Calculated properties

1. Fe1 Ni4 Pd2 Pt1 (P4mm), +1.5% uniaxial strain along [001]: MACE-MPA-0 (machine-learned potential) energy relative to the unstrained cell 1.229 meV/atom, uniaxial stress, positive in tension 2.079 GPa
2. KH2PO3Te (Cm), +2.4% uniaxial strain along [010], other dimensions held: SCAN energy relative to the unstrained cell 1.286 meV/atom, uniaxial stress, positive in tension 1.309 GPa
3. Co1 Ni1 Pt2 Si4 (Pm), -2% biaxial strain in the (010) plane: rev-vdW-DF2 energy relative to the unstrained cell 6.976 meV/atom, mean in-plane stress, positive in tension -4.430 GPa
4. Mo1 O6 W1 (P2₁/m), +3% biaxial strain in the (001) plane, other dimensions held: PBE (remark: doubtful) energy relative to the unstrained cell 27.95 meV/atom
5. Al2 Nb1 O8 Ta1 (Cm), +1.5% biaxial strain in the (001) plane: PBE energy relative to the unstrained cell 5.677 meV/atom, mean in-plane stress, positive in tension 5.185 GPa
6. α-copper indium diselenide, -1% uniaxial strain along [001]: PBE energy relative to the unstrained cell 0.278 meV/atom, uniaxial stress, positive in tension -0.349 GPa
7. Cd2 S3 Se2 Zn3 (R3m), +3% uniaxial strain along [0001], other dimensions held: PBEsol energy relative to the unstrained cell 7.031 meV/atom, uniaxial stress, positive in tension 3.521 GPa
8. Zn2SSe (R3m), +2.4% uniaxial strain along [0001], other dimensions held: PW91 energy relative to the unstrained cell 4.454 meV/atom, uniaxial stress, positive in tension 2.762 GPa
9. La₂O₃ (lanthana) (P3̄m1), +2.4% biaxial strain in the (10-10) plane: PET-MAD-S 1.6 (machine-learned potential) energy relative to the unstrained cell 5.406 meV/atom, mean in-plane stress, positive in tension 2.284 GPa
10. Al1 Nb2 O8 Sc1 (C222), +3.6% biaxial strain in the (010) plane: PET-OMat-S (machine-learned potential) energy relative to the unstrained cell 28.28 meV/atom, mean in-plane stress, positive in tension 9.656 GPa
11. SnGe4SeTe4 (R3m), +2.4% biaxial strain in the (0001) plane: rVV10 energy relative to the unstrained cell 7.846 meV/atom, mean in-plane stress, positive in tension 1.748 GPa
12. Co9 Nb1 Ta1 Ti1 (Amm2), -4.5% uniaxial strain along [001], other dimensions held: PET-OMat-S (machine-learned potential) energy relative to the unstrained cell 33.08 meV/atom, uniaxial stress, positive in tension -21.20 GPa
13. Al1 Ga1 In1 O6 Sc1 (Cm), +0.75% biaxial strain in the (001) plane: MACE-MPA-0 (machine-learned potential) energy relative to the unstrained cell 1.210 meV/atom, mean in-plane stress, positive in tension 2.100 GPa
14. S6 Sn1 Ti1 V1, atomically thin sheet, +2% biaxial strain in its plane: PET-OMat-S (machine-learned potential) energy relative to the unstrained cell 6.494 meV/atom, mean in-plane stress, positive in tension 1.405 N/m
15. Hf1 O9 Sr3 Ti2 (P4/mmm), +0.8% biaxial strain in the (110) plane: r²SCAN energy relative to the unstrained cell 1.679 meV/atom, mean in-plane stress, positive in tension 2.898 GPa
16. C1 Hf1 Si1 Ta1 (R3m), +2.4% biaxial strain in the (0001) plane: PET-MAD-S 1.6 (machine-learned potential) energy relative to the unstrained cell 11.86 meV/atom, mean in-plane stress, positive in tension 5.765 GPa
17. bct tin (I4/mmm), -2.4% uniaxial strain along [100]: AM05 (remark: doubtful) energy relative to the unstrained cell 1.666 meV/atom
18. Cs2Cu2TiSe4 (P42/mcm), -1% biaxial strain in the (001) plane: PET-MAD-S 1.6 (machine-learned potential) energy relative to the unstrained cell 0.968 meV/atom, mean in-plane stress, positive in tension -0.567 GPa
19. CsK (Pm-3m), -3% biaxial strain in the (001) plane, other dimensions held: PET-OMat-S (machine-learned potential) energy relative to the unstrained cell 3.717 meV/atom, mean in-plane stress, positive in tension -0.249 GPa
20. C1 N2 Ti3 (Immm), +1.2% biaxial strain in the (010) plane: GFN1-xTB (tight binding) energy relative to the unstrained cell 3.647 meV/atom, mean in-plane stress, positive in tension 4.720 GPa
21. Al3 Ga1 O6 (Cm), +1.6% uniaxial strain along [001]: SevenNet-l3i5 (machine-learned potential) energy relative to the unstrained cell 2.103 meV/atom, uniaxial stress, positive in tension 4.190 GPa
22. Al6 Co1 Pt3 (P3m1), +2.4% biaxial strain in the (0001) plane: SevenNet-0 (machine-learned potential) energy relative to the unstrained cell 10.67 meV/atom, mean in-plane stress, positive in tension 4.447 GPa
23. VCoSi (Pnma), -1% biaxial strain in the (001) plane: PET-OMAD-S (machine-learned potential) energy relative to the unstrained cell 2.836 meV/atom, mean in-plane stress, positive in tension -3.932 GPa
24. Al1 Ga1 O3 (R3c), +0.75% biaxial strain in the (10-10) plane: PBEsol energy relative to the unstrained cell 1.213 meV/atom, mean in-plane stress, positive in tension 3.153 GPa
25. Li2 O2 Pd1 (Immm), -1.5% uniaxial strain along [010]: PBEsol energy relative to the unstrained cell 1.140 meV/atom, uniaxial stress, positive in tension -2.009 GPa
26. Mo2 S1 Se3, atomically thin sheet, +1.5% biaxial strain in its plane: CHGNet 0.3.0 (machine-learned potential) energy relative to the unstrained cell 5.741 meV/atom, mean in-plane stress, positive in tension 1.859 N/m
27. Cd1 Se1 Te1 Zn1 (Pmm2), +2% biaxial strain in the (001) plane: PET-MAD-S 1.6 (machine-learned potential) energy relative to the unstrained cell 3.711 meV/atom, mean in-plane stress, positive in tension 1.030 GPa
28. Al1 Ga5 N6 (Cm), +0.8% biaxial strain in the (001) plane: PBEsol energy relative to the unstrained cell 1.505 meV/atom, mean in-plane stress, positive in tension 2.788 GPa
29. Ge2 Nb1 O6 Sc1 (Amm2), -2% biaxial strain in the (001) plane: PBEsol energy relative to the unstrained cell 6.966 meV/atom, mean in-plane stress, positive in tension -4.215 GPa
30. Al6 As5 Ga1 Sb2 (R3m), -0.8% biaxial strain in the (0001) plane: PET-OMat-S (machine-learned potential) energy relative to the unstrained cell 1.394 meV/atom, mean in-plane stress, positive in tension -1.092 GPa
31. Cu2SnS3 (Cc), -3% biaxial strain in the (001) plane, other dimensions held: PET-MAD-S 1.6 (machine-learned potential) energy relative to the unstrained cell 20.48 meV/atom, mean in-plane stress, positive in tension -5.810 GPa
32. Ga3 In1 N4 (P3m1), -0.8% uniaxial strain along [0001]: GFN1-xTB (tight binding) energy relative to the unstrained cell 0.451 meV/atom, uniaxial stress, positive in tension -1.298 GPa